First-principles data

Within DFT-PBEsol, cubic LiH (space group Fm3̄m) (+1% isotropic strain within the (001) plane) is found to have a static relative permittivity of 14. Experimentally, unstrained LiH (Fm-3m) has a static permittivity of 13.2 (298 K, lithium-6 isotope). monoclinic Y₂GeSiO₇ (space group Pm) (+1% isotropic strain within the (001) plane) was studied in DFT-PBE, where its length of lattice vector a equals 5.261 Å, its cell parameter along the b axis equals 8.239 Å, its cell parameter along the c axis equals 7.464 Å, its ρ equals 4.258 g cm⁻³, its average nearest-neighbour interatomic distance equals 1.786 Å and its shortest center-to-vertex distance in the Y coordination polyhedron equals 2.202 Å. Within PET-OMat-S+D3(BJ) (machine-learned potential), NaGaSi2O6 (space group C2/c) (+0.75% uniaxial strain along [010]) is found to have an energy difference ΔE with respect to the unstrained lattice of 0.301 meV per atom and a σ_uniaxial (tensile > 0) of 1.183 GPa. Within DFT-r2SCAN, cubic Ba₂ZrTiO₆ (space group Fm3̄m) is found to have a volume per atom of 14 Å^3/atom. Within DFT-PBEsol, rhombohedral Sn₂Zn₃O₅ (space group R3m) is found to have a volume per atom of 14 Å^3/atom. orthorhombic Hf₃Si₃N₈ (space group Imm2) was studied in DFT-r2SCAN (remark: doubtful: it includes the strain energy of another functional's geometry), where its ΔH_f equals -1.2 eV per atom. monoclinic HfTaN (space group Pm) (Pm atomic arrangement with 50% mixed pairs) was studied in DFT-r2SCAN, where its ΔH_f equals -1.2 eV per atom. Within DFT-PBEsol, cubic HfCr₃N₄ (space group Pm3̄m) (remark: not the ground state; without LO-TO splitting) is found to have a highest optical phonon frequency at Γ of 628 cm^-1.